DFT results

1. wurtzite Al0.75Sc0.25N with 8.33% B on the cation sublattice, (0001) film, +1% epitaxial strain, one Al32Sc12B4N48 SQS supercell: r²SCAN+rVV10 (remark: not checked against measurements) stiffened longitudinal acoustic velocity along c 9.19 km s⁻¹
2. a-InGaZnO (In:Ga:Zn = 2:3:1), O atom (of a hydroxyl; neighbours Ga at 2.01 Å (which has 5 O), Zn at 2.05 Å (5 O), Ga at 2.14 Å (5 O); H at 1.000 Å; 1.0 Å from the defect) at interstitial H (charge -1; as a hydroxyl; nearest metals Zn at 2.5 Å, Ga at 2.5 Å, Ga at 2.6 Å, Ga at 2.8 Å and Ga at 3.2 Å): LAK ΔSCF on r²SCAN geometries (remark: a learned potential made the glass; metals trap two of the electrons, and in HSE06 such forms are almost never as stable as charge +1; without the cell's charged background, about 0.2 eV higher per unit of positive charge) O 1s BE shift vs. mean O BE of the defect-free film 1.36 eV
3. gas-phase reaction Si(OCH3)3(CH2CH2CH3) + Si(NH2)4 → Si(NH2)3(NHSi(OCH3)2(CH2CH2CH3)) + CH3OH, second reactant: a molecular model of an amino group; surface modeled: silicon nitride: transition-state theory with Eckart tunneling on r²SCAN-D4//ωB97X-D3(BJ) (remark: not checked against measurements) log10 of the high-pressure-limit rate constant (cm³ molecule⁻¹ s⁻¹) at 100 °C -30.5, log10 of the high-pressure-limit rate constant (cm³ molecule⁻¹ s⁻¹) at 200 °C -27.6, log10 of the high-pressure-limit rate constant (cm³ molecule⁻¹ s⁻¹) at 300 °C -25.7, log10 of the high-pressure-limit rate constant (cm³ molecule⁻¹ s⁻¹) at 400 °C -24.2
4. reconstructed, F-bearing fluorinated monoclinic HfO2(-111) after substitution of F for O (2.3 O sites per nm², 2 F per site), reaction O(surface) + 2 HF(g) → 2 F(surface) + H2O(g), surface unit cell of 1.31 nm²: HSE06//r²SCAN+rVV10 (remark: not checked against measurements; a rebuilt layer, which a real surface needn't reach) cumulative average reaction energy up to this coverage, starting from zero -1.28 eV, coverage-averaged reaction energy, 1.5 nm⁻² → this coverage -1.33 eV
5. an isolated pair of neutral He and Au atoms, lowest electronic state found, relative to the separate atoms: scalar-relativistic MP2 (remark: not checked against measurements) V(r = 1.4 Å) 3.170 eV, V(r = 1.5 Å) 2.184 eV, V(r = 1.6 Å) 1.572 eV, V(r = 1.8 Å) 0.894 eV, V(r = 2 Å) 0.529 eV, V(r = 2.2 Å) 0.306 eV
6. H-terminated Si(111) (one H per surface Si atom), etch step (*Si)GeH2F + H2O(g) → *SiH + GeH2F(OH)(g) (H2O breaking the last Ge-Si back bond), 1.15 nm² supercell: HSE06-D3(BJ)//r²SCAN+rVV10 with a CCSD(T) cluster correction (remark: r2SCAN+rVV10 missed its lab check on barriers) barrier height ΔE‡ above the adsorbed pre-reaction complex 1.93 eV, energy of the transition state with respect to the infinitely separated reactants 1.68 eV, reverse barrier from the adsorbed products 1.73 eV
7. elementary step CCHCHCC* + * → CCHCHC* + C* on Ru(10-11): harmonic transition-state theory on optB88-vdW//rev-vdW-DF2 (remark: the same calculation in rev-vdW-DF2 missed its lab check on barriers) log10(k1/s⁻¹), forward step, T = 200 °C 3.5, log10(k1/s⁻¹), forward step, T = 300 °C 5.1, log10(k1/s⁻¹), forward step, T = 400 °C 6.3, 300 °C reverse rate constant per site at unit coverages, log10(k/s⁻¹) -3.3
8. W-site Ge in amorphous WN, sample mean, one value per site: r²SCAN (remark: not checked against measurements; a learned potential made the glass; some hops don't start from their lowest state; only 2 sites gave a value; sites were chosen for an easy hop of the host's atom) binding energy of the solute–V_W pair at neighbouring sites (positive = bound) -0.21 eV, barrier to jump into a neighbouring W vacancy 0.60 eV